{"formula": "Sc₂Pt₃Si₂(010) surface", "sg": "Pbam, no. 55", "case": "13.0-Å-thick slab", "xc": "r2SCAN", "average DOS within approximately ±0.2 eV of the Fermi level [states/eV per atom]": 0.383}
{"formula": "ordered Zn₀.₇₅Cd₀.₂₅O", "sg": "Pm3̄m, no. 221", "xc": "SevenNet-l3i5 (machine-learned potential)", "G_VRH [GPa]": 54.10, "Young's modulus E in the Hill approximation [GPa]": 145.8, "highest zone-center phonon frequency of the computed cell [1/cm]": 507.6, "Poisson's ratio (Hill)": 0.348, "polycrystalline longitudinal elastic wave velocity vl [km s⁻¹]": 5.801, "polycrystalline transverse sound velocity [km s⁻¹]": 2.803}